Calculated properties

With DFT-r2SCAN, we obtain for Ni6Y2SiB [R-3m, no. 166] a permittivity at 633 nm (ε1) of -6.8 and a permittivity at 633 nm (ε2) of 14.
Calculations on Zr3PdS6 [R-3, no. 148] with DFT-r2SCAN yield a permittivity at 633 nm (ε1) of 3.9 and a permittivity at 633 nm (ε2) of 6.4.
Calculations on ZnCoMo [I4mm, no. 107] with DFT-r2SCAN yield a permittivity at 633 nm (ε1) of 4.6 and a permittivity at 633 nm (ε2) of 32.
Calculations on AgMnOTe [P4/nmm] with DFT-r2SCAN yield a permittivity at 633 nm (ε1) of 3.9 and a permittivity at 633 nm (ε2) of 0.86.
With DFT-r2SCAN, we obtain for Pd6MgCa5 [Immm, no. 71] a permittivity at 633 nm (ε1) of -11 and a permittivity at 633 nm (ε2) of 7.2.
With DFT-r2SCAN, we obtain for PbPdEr [P-62m, no. 189] a permittivity at 633 nm (ε1) of -0.45 and a permittivity at 633 nm (ε2) of 25.
With r²SCAN+rVV10, we obtain for CaSbTe2F [P4/nmm] a permittivity at 633 nm (ε1) of -0.70 and a permittivity at 633 nm (ε2) of 7.8.
With r²SCAN+rVV10, we obtain for SnY2Te [R-3m, no. 166] a permittivity at 633 nm (ε1) of 5.5 and a permittivity at 633 nm (ε2) of 12.
With DFT-r2SCAN, we obtain for EuPb [P4/mmm] a permittivity at 633 nm (ε1) of -3.6 and a permittivity at 633 nm (ε2) of 16.
With DFT-r2SCAN, we obtain for Ni2S3 [R-3c, no. 167] a permittivity at 633 nm (ε1) of 1.2 and a permittivity at 633 nm (ε2) of 19.
With DFT-r2SCAN, we obtain for Al2Mg9Sr [I4_1/amd, no. 141] a permittivity at 633 nm (ε1) of -25 and a permittivity at 633 nm (ε2) of 24.
Calculations on Na2Pt3Ga [R-3m] with DFT-r2SCAN yield a permittivity at 633 nm (ε1) of -7.5 and a permittivity at 633 nm (ε2) of 16.